Simulation summary

FeNiS4(110) surface [P2/m, monoclinic], 10.8 Å thick layer | LDA (remark: doubtful) | electronic DOS in a window of about ±0.2 eV centered on the Fermi energy: 0.522 states/eV per atom